{"compound": "fluorite-type PtAl2", "system": "at 3 GPa", "method": "PET-OMat-S (machine-learned potential)", "remark": "without LO-TO splitting", "top zone-centre optical mode [cm-1]": 283}